compound & symmetry & theory & result \\
\hline
Lu2CI2 & R-3m, no. 166 & HSE06 hybrid DFT & calculated lowest direct bandgap 1.77 eV \\
Ca3GeSe4 & R3m, no. 160 & r2SCAN+rVV10, averaged at 300 K & avg. m_h* 0.23 m₀ \\
LiPF6 (lithium hexafluorophosphate) & P2_1/c, no. 14 & r2SCAN meta-GGA & optical permittivity ε_opt 1.85 \\
BaKTeBr & P3m1, no. 156 & vdW-DF-cx & V/N 40.7 Å3/atom \\
NaCaNbS4 & Pnma & r2SCAN meta-GGA & density 2.55 g/cm^3; formation energy with respect to competing phases 30 meV/atom; atomization energy per atom 4.60 eV per atom \\
spinel magnesium cobaltite & - & r2SCAN+U & formation energy from the elements -1.78 eV per atom \\
Al5Pt3Si & C2/c, no. 15 & r2SCAN meta-GGA & magnetic moment per atom 0.00 μ_B/atom \\
Mn2Sr2SbAsF2 & P4mm, no. 99 & r2SCAN meta-GGA & density 5.20 g/cm^3; formation energy with respect to competing phases 7 meV/atom; atomization energy per atom 4.29 eV per atom \\